{"compound": "Cu7Sn3", "space_group": "C2/m, #12", "method": "HSE06 hybrid DFT", "calculated band gap [eV]": 0.00}
{"compound": "WZ gallium monoarsenide", "system": "+3% biaxial strain in the (11-20) plane, other dimensions held", "lab value": "unstrained GaAs (phase not stated): electron mass = 0.0665 m_e (Gamma6 band edge)", "method": "MS2", "remark": "doubtful: the gap is so narrow that the bands may be inverted", "electron effective mass [m_e]": 0.03}
{"compound": "Cu6SnWSe8", "space_group": "F-43m, #216", "method": "r2SCAN meta-GGA", "formation energy [eV/atom]": -0.38}
{"compound": "In5PSb4", "space_group": "R3m, #160", "method": "DFT-LDA", "formation energy [eV/atom]": -0.07}
{"compound": "Ta4Ni", "space_group": "I4/m", "method": "r2SCAN meta-GGA", "volume [Å³/atom]": 16.7}
{"compound": "YSc2SiC", "space_group": "P4/mmm", "method": "r2SCAN meta-GGA", "density of states within about 0.2 eV of the Fermi level [states/eV per atom]": 0.449, "shear modulus (Hill average) [GPa]": 82.40, "Young's modulus (Hill average) [GPa]": 195.5, "elastic constant C11 [GPa]": 245.5, "elastic constant C12 [GPa]": 44.48, "elastic constant C13 [GPa]": 32.13}
{"compound": "CoPt", "space_group": "P-3m1, #164", "system": "+1% biaxial strain in the (0001) plane", "lab value": "unstrained CoPt (L1_0, P4/mmm): saturation moment per atom = 0.95 μB (sample only partially ordered, neutron diffraction)", "method": "DFT-LDA", "magnetic moment [μB/atom]": 1.04}
{"compound": "Zr2TiV6Mn3", "space_group": "Immm, #71", "method": "HSEsol", "density of states within about 0.4 eV of the Fermi level [states/eV per atom]": 0.743}
{"compound": "CaIrInSn", "space_group": "Cmc21, #36", "system": "at 2 GPa", "method": "r2SCAN meta-GGA", "elastic Debye temperature [K]": 261.7}
{"compound": "Pt4RhCu5", "space_group": "C2/m, #12", "method": "DFT (PBEsol)", "density of states within about 0.2 eV of the Fermi level [states/eV per atom]": 0.861}
{"compound": "Fe8CoNi", "space_group": "P3m1, #156", "method": "EAM (force field)", "bulk modulus [GPa]": 115}
{"compound": "CoTi3Cu4", "space_group": "P4mm, #99", "method": "MACE-MPA-0 (machine-learned potential)", "volume [Å³/atom]": 13.4}